Calculated properties

RPBE + dilute-defect thermodynamics gives Y_i in Al2Y in No. 227 (displacing one Al atom from its lattice site) (remark: not checked against measurements) a low-T effective defect formation energy, E_f^eff, for the on-stoichiometry crystal of 4.72 eV.

LAK on r²SCAN geometries gives a Ga atom (bonded to 5 O; 2.57 Å from the defect) at interstitial H (charge -1; as a hydroxyl; nearest metals Ga at 2.5 Å, Ga at 2.6 Å, Zn at 2.6 Å, In at 2.7 Å and Ga at 2.8 Å) in amorphous InGaZnO4 (cooled at 270 K/ps) (remark: such values missed their lab check; a learned potential made the glass; it may ionize in a larger cell; metals trap two of the electrons, and in HSE06 such forms are almost never as stable as charge +1; includes a lasting rearrangement of the glass) a ⁷¹Ga quadrupolar coupling constant C_Q of 28.0 MHz.

PBEsol + Boltzmann transport with a constant mean free path predicts that La3Sn4 in No. 63 (r2SCAN-optimized geometry with lattice parameters a < b < c) (remark: not checked against measurements) has an orbital MR (B ⊥ I, Bλ = 100 T nm, three-axis average) of 2.4 %, an orbital MR (B ⊥ I, Bλ = 1000 T nm, three-axis average) of 47 %, a relative resistivity change from orbital motion in a longitudinal magnetic field, averaged over three axes at Bℓ = 100 T nm of 0.86 % and a relative resistivity change from orbital motion in a longitudinal magnetic field, averaged over three axes at Bℓ = 1000 T nm of 11 %.

r²SCAN-D4//ωB97X-D3(BJ) predicts that the electron-impact fragmentation of TaOBr2 gas into the cation TaBr2⁺ and the atomic anion O⁻ (remark: not checked against measurements) has a thermochemical onset at 0 K of 14.28 eV.

B2GP-PLYP-D3(BJ)//ωB97X-D3(BJ) gives the electron-attachment-induced fragmentation of vapor-phase SnOF into SnF⁻ and neutral O (remark: not checked against measurements) a thermochemical onset at 0 K of 2.31 eV.

ωB97M-V/SMD//B3LYP-D4 gives the reaction of HF2⁻ with the SiGe oxide model cluster GeF3-OSiH3 in water that breaks the Ge–O bond (3 additional explicit water molecules, 1 M etchant, associative mechanism) (remark: this method missed its lab check; in ωB97M-V/SMD it lies below a neighboring minimum, so is no barrier from that side) a ΔG(TS3, H transfer) vs. separated reactants at 25 °C of -89.5 kJ/mol.

rev-vdW-DF2 predicts that SiMe3(NEt2) adsorbed on Mo(110), with half a layer of O in threefold hollows (2×1) (molecular adsorption, coverage 0.89 nm⁻²) (remark: not checked against measurements) has an energy of adsorption, negative when adsorption is favorable of -0.83 eV.

HSE06 predicts that a Ga atom (bonded to 4 O at 1.83 to 1.85 Å; 5.4 Å into the β-Ga2O3 from the interface) in a stack of amorphous SiO2 layer on beta-Ga2O3(010) (remark: one small model of the interface) has an IAO-derived net atomic charge q(Ga) in the ground state of 1.15 e.

ωB97X-D3(BJ) gives the gas-phase formation of MoO2ClF and AlCl2F from MoO2F2 and AlCl3 via ligand exchange an internuclear separation of the reacting Mo–F bond in the first reactant of 1.84 Å, a Mayer bond order (MBO) of the reactive Mo–F bond in the first reactant of 0.82, a Mo partial charge in the first reactant (Hirshfeld scheme) of 1.10 e, an Al–Cl bond length (reacting bond, second reactant) of 2.07 Å, a MBO of the reacting Al–Cl bond in reactant 2 of 1.27 and a Hirshfeld charge on Al in the second reactant of 0.54 e.

rev-vdW-DF2 predicts that the reaction cyclo[CCCH(O)CHCHCH]* → CHCHCHCCCHO* on Ir(211) (remark: not checked against measurements) has an energy of reaction with all species adsorbed separately of -0.31 eV.

CCSD(T)//ωB97X-D3(BJ) predicts that dissociative electron attachment to gas-phase MoOClI yielding O⁻ and MoClI (remark: not checked against measurements; some of this molecule's thresholds have a large triples correction) has a thermochemical onset at 0 K of 5.37 eV.

ωB97X-D3(BJ) gives gaseous SnMeF2⁻ (singlet, anion of: difluoro(methyl)tin) a Sn–C separation of 2.208 Å, a Sn–F distance (center to ligand) of 2.022 Å, a C-Sn-F bond angle of 92 degrees and an angle subtended at Sn by two F atoms of 96 degrees.